melt-quenched amorphous InGaZnO (atomic ratio In:Ga:Zn:O = 14.3:14.3:14.3:57.1), niobium at the indium position, averaged over sites / HSE06 (remark: this method failed its lab check; a learned potential made the glass; only 2 of 6 sites gave a value) / trap level E_t − E_v (2+/0): 3.05 eV / trap depth E_c − E_t (2+/0): -0.32 eV
amorphous GeO2, interstitial Ag, mean over sites / r²SCAN (remark: the same calculation in HSE06 failed its lab check; a learned potential made the glass) / trap level E_t − E_v (2+/+): -0.47 eV / trap level E_t − E_v (+/0): 3.66 eV / trap level E_t − E_v (0/-): 3.00 eV / trap level E_t − E_v (+/-): 3.33 eV